In4Ga3Sb7 (space group Cm) by DFT-HSE06 => calculated ε(lowest unoccupied) − ε(highest occupied) 0.172 eV
tetragonal Fr2NiO2 (space group I4/mmm, tetragonal), Cl replacing O, 1 in 10 by DFT-HSE06 => calculated ε(lowest unoccupied) − ε(highest occupied) 2.544 eV, net spin magnetization integrated over the cell 9 μ_B, largest on-site spin moment 1.410 μ_B
Na2LiTlCl6 (space group R3), neutral Na vacancy (site 1 of 2), 40-atom cell by DFT-HSE06 (remark: doubtful: the cell's symmetry or starting geometry may have kept it from a lower structure) => calculated ε(lowest unoccupied) − ε(highest occupied) 0.000 eV, largest on-site spin moment 0.190 μ_B
beta-AgAlO2, Y replacing Ag, 1 in 8 by r2SCAN0 => calculated ε(lowest unoccupied) − ε(highest occupied) 1.933 eV
CaY2O4 (space group Fd-3m), V substituting for Y, 1 in 16 by r2SCANh => calculated ε(lowest unoccupied) − ε(highest occupied) 2.506 eV, net spin magnetization integrated over the cell 2 μ_B, largest on-site spin moment 1.698 μ_B
trigonal Hg3Zn5S5Se3 (space group P3m1, trigonal) by BEEF-vdW => calculated ε(lowest unoccupied) − ε(highest occupied) 0.021 eV
InAl3P3Sb (space group R3m), Mg substituting for Al (next to 4 P), 1 in 12 by DFT-HSE06 => calculated ε(lowest unoccupied) − ε(highest occupied) 0.000 eV
triclinic ordered Ge3.5Si3.5C (space group P1, triclinic) by DFT (LDA) => calculated ε(lowest unoccupied) − ε(highest occupied) 0.000 eV
monoclinic Hg3SSe2 (space group Cc, monoclinic) by DFT-r2SCAN => calculated ε(lowest unoccupied) − ε(highest occupied) 0.000 eV
tetragonal La2PtN2 (space group I4/mmm, tetragonal), As replacing N, 1 in 10 by DFT-HSE06 => calculated ε(lowest unoccupied) − ε(highest occupied) 0.000 eV
hexagonal SrAl2O4 (space group P63, hexagonal), P replacing O (site 2 of 4), 1 in 24 by DFT-HSE06 => calculated ε(lowest unoccupied) − ε(highest occupied) 2.229 eV, net spin magnetization integrated over the cell 1 μ_B, largest on-site spin moment 0.422 μ_B
Pt5S4Se6 (space group P-3m1) by BEEF-vdW => calculated ε(lowest unoccupied) − ε(highest occupied) 0.055 eV